First-principles data

compound & space group & system & method & result \\
\hline
SrCaO2 & R-3m & As substituting for O, 1 in 14 & r²SCAN & theoretical max. energy gap near E$_{F}$ 1.801 eV; theoretical highest occupied to lowest unoccupied eigenvalue gap 0.371 eV \\
marcasite-type RuTe$_{2}$(010) surface & - & 16.0-Å-thick slab & PBEsol & electron work function 4.59 eV \\
Co$_{3}$Fe(001) surface & C2/c & 4.0-Å-thick slab & LDA & electron work function 3.93 eV \\
Al$_{2}$CoPt & P4/mmm & silver atom occupying a platinum lattice site, 1 out of 8 & PBE & cell length a 2.995 angstrom; unit-cell parameter c 5.936 angstrom; average bond length at the dopant site (14 nearest neighbors) 2.820 angstrom; relative variation of the volume per atom 0.540 % \\
AsGa$_{4}$PSb$_{2}$(010) surface & Cm & 10.3-Å-thick slab & PBEsol & surface energy 0.59 J/m² \\
HfTa$_{3}$(010) surface & Cmmm & 9.5-Å-thick slab & PBEsol & electronic DOS in a window of about ±0.2 eV centered on the Fermi energy 1.554 states/eV per atom \\
Be$_{4}$Mg$_{2}$NP$_{3}$(010) surface & Cm & 5.3-Å-thick slab & PBEsol & electron affinity 4.21 eV \\
Cd$_{4}$SSe$_{3}$ & Cm & arsenic atom occupying a selenium lattice site (site 2 of 3), As doping level: 16.7% & LDA & theoretical max. energy gap near E$_{F}$ 0.277 eV; theoretical highest occupied to lowest unoccupied eigenvalue gap 0.000 eV \\
HfN$_{2}$Zr & P4/mmm & - & PBEsol & bulk modulus B$_{0}$ 281 GPa \\
TiAl2 & - & (010) film, about 12 Å thick, with Ir for the outermost Al & PBEsol & electronic DOS in a window of about ±0.2 eV centered on the Fermi energy 0.761 states/eV per atom \\
SeTeZn$_{2}$(11$\bar{2}$0) surface & P3m1 & 8.4-Å-thick slab & PBEsol+D3(BJ) & electron affinity 3.66 eV \\
S$_{4}$TaW & P$\bar{6}$m2 & - & r²SCAN & electronic DOS in a window of about ±0.4 eV centered on the Fermi energy 0.333 states/eV per atom \\